Simulation summary

[r²SCAN] PtSe₂ in P3̄m1, on the lattice of PtS2: density of states within about 0.2 eV of the Fermi level = 0.239 states/eV per atom, mean Fermi velocity = 5.393 10⁵ m/s
[PBEsol] HfTi₂CN₂ in Imm2, -0.5% uniaxial strain along [100]: density of states within about 0.2 eV of the Fermi level = 0.357 states/eV per atom, energy relative to the unstrained cell = 0.350 meV/atom, uniaxial stress, positive in tension = -2.236 GPa
[PBEsol] InCuAgIr in Pmmm: density of states within about 0.2 eV of the Fermi level = 0.272 states/eV per atom, mean Fermi velocity = 6.790 10⁵ m/s
[r²SCAN+rVV10] MoReS4 in P-6m2: density of states within about 0.2 eV of the Fermi level = 0.386 states/eV per atom, spin polarisation near the Fermi level = 62.85 %, largest spin moment on one atom = 0.798 μB
[PBEsol] TaZr₂VSi₄ in Pmmm: density of states within about 0.2 eV of the Fermi level = 0.493 states/eV per atom
[GFN1-xTB (tight binding)] Ge₇C in P3m1, -1.6% biaxial strain in the (0001) plane: density of states within about 0.2 eV of the Fermi level = 0.132 states/eV per atom, energy relative to the unstrained cell = 5.648 meV/atom, mean in-plane stress, positive in tension = -2.691 GPa
[PBEsol] AlLiZn in P4mm: density of states within about 0.2 eV of the Fermi level = 0.355 states/eV per atom, mean Fermi velocity = 9.133 10⁵ m/s
[LDA] HgCu₂Zr in Fm3̄m: density of states within about 0.2 eV of the Fermi level = 0.344 states/eV per atom, mean Fermi velocity = 5.668 10⁵ m/s
[PBE] double perovskite Mn₂LaBaO₆, spins alternating (001) planes: density of states within about 0.2 eV of the Fermi level = 0.103 states/eV per atom, largest spin moment on one atom = 3.088 μB, energy relative to the ferromagnetic start = -3.09 meV per Mn atom
[rev-vdW-DF2] Co2Al5 in C2/m: density of states within about 0.2 eV of the Fermi level = 0.407 states/eV per atom
[PBEsol] PtIrW₂ in Pmm2: density of states within about 0.2 eV of the Fermi level = 0.497 states/eV per atom, mean Fermi velocity = 5.125 10⁵ m/s
[PBEsol] Li4MoH4 in I4/m: density of states within about 0.2 eV of the Fermi level = 0.266 states/eV per atom
[revTPSS] rock-salt TiN in Fm-3m, +2.25% biaxial strain in the (001) plane, other dimensions held: density of states within about 0.2 eV of the Fermi level = 0.441 states/eV per atom, mean Fermi velocity = 6.847 10⁵ m/s, energy relative to the unstrained cell = 18.23 meV/atom, mean in-plane stress, positive in tension = 14.59 GPa
[optB88-vdW] Cu₃Ni₂ in C2/m (remark: doubtful: the average over energy may be far from the value at the Fermi level itself, and can even change the other way): density of states within about 0.2 eV of the Fermi level = 0.769 states/eV per atom
[r²SCAN] GaFe₂N₃ in Imm2, +2.4% biaxial strain in the (100) plane: density of states within about 0.2 eV of the Fermi level = 0.536 states/eV per atom
[AM05] PdAuSn6Bi2 in C2: density of states within about 0.2 eV of the Fermi level = 0.448 states/eV per atom
[PBEsol] CoNiO2 in R-3m, -1.2% biaxial strain in the (11-20) plane: density of states within about 0.2 eV of the Fermi level = 0.714 states/eV per atom, mean Fermi velocity = 1.233 10⁵ m/s, spin polarisation near the Fermi level = -98.69 %, largest spin moment on one atom = 2.361 μB
[LDA] NiAs-type NiS, +3.6% biaxial strain in the (0001) plane, other dimensions held: density of states within about 0.2 eV of the Fermi level = 0.706 states/eV per atom, mean Fermi velocity = 3.489 10⁵ m/s, energy relative to the unstrained cell = 36.09 meV/atom, mean in-plane stress, positive in tension = 11.89 GPa
[SCAN] PbAgLi₂ in F4̄3m: density of states within about 0.2 eV of the Fermi level = 0.257 states/eV per atom, mean Fermi velocity = 10.51 10⁵ m/s
[LDA] MnCoSb2As2 in Pm, at 16 GPa: density of states within about 0.2 eV of the Fermi level = 0.603 states/eV per atom, spin polarisation near the Fermi level = -43.70 %, largest spin moment on one atom = 0.570 μB
[PBE] Li2FeCoP2 in P-4m2, +1% biaxial strain in the (001) plane (remark: doubtful: the average over energy may be far from the value at the Fermi level itself, and can even change the other way): density of states within about 0.2 eV of the Fermi level = 0.245 states/eV per atom
[PBE] Bi in Pmma, started as P2/m (remark: doubtful): density of states within about 0.2 eV of the Fermi level = 0.512 states/eV per atom
[PW91] NiPdGe₂ in Pmc2₁, -0.75% uniaxial strain along [010]: density of states within about 0.2 eV of the Fermi level = 0.254 states/eV per atom
[PBE] TiCrCN in P4/mmm, -3% uniaxial strain along [100] (remark: not the ground state): density of states within about 0.2 eV of the Fermi level = 0.527 states/eV per atom, mean Fermi velocity = 3.230 10⁵ m/s, spin polarisation near the Fermi level = 52.54 %, largest spin moment on one atom = 2.366 μB